DFT results

1. Mg2PdO4 (space group Imma): r2SCAN with spin–orbit coupling (remark: The undoped crystal's own electrons and holes change the coefficient by 10 μV/K or more up to 10¹⁹ per cm³ at 900 K, and the second set's often at heavier doping and lower temperature too. Those values hang on the gap, and on giving electrons and holes the same relaxation time. r2SCAN usually makes a gap too narrow. HSE06 gives these bands a gap of 2.47 eV) intrinsic Seebeck coefficient at 600 K -384 uV/K, intrinsic Seebeck coefficient at 900 K -256 uV/K
2. Ca2ZnP2 (space group Cmc21), at 600 K: r2SCAN meta-GGA κph 1.5 W/m·K, isotopically pure κph 1.5 W/m·K, lattice thermal conductivity at a grain size of 100 nm 1.3 W/m·K, thermal diffusivity due to phonons 0.83 mm²/s, constant-volume heat capacity 1.85 MJ/(m³ K), heat-capacity-weighted phonon–phonon linewidth in per cent of frequency 4.4
3. TlDyTe2 (space group R-3m), conduction-band electrons: HSE06 hybrid DFT Seebeck coefficient S at T = 600 K and doping concentration 1e+18 cm⁻³ -676 uV/K, Seebeck coefficient S at T = 600 K and doping concentration 1e+19 cm⁻³ -478 uV/K, Seebeck coefficient S at T = 600 K and doping concentration 1e+20 cm⁻³ -281 uV/K, Seebeck coefficient S at T = 600 K and doping concentration 1e+21 cm⁻³ -97 uV/K
4. γ-MnS: r2SCAN meta-GGA spontaneous polarization 59.5 μC cm⁻², switching energy barrier ΔE (upper limit) 67.4 meV atom⁻¹, polar well depth ΔE per atom (upper bound) 67.4 meV atom⁻¹, ideal polarisation reversal field (upper limit) 27.0 MV/cm, energy of the nonpolar reference structure relative to the polar phase 67.4 meV atom⁻¹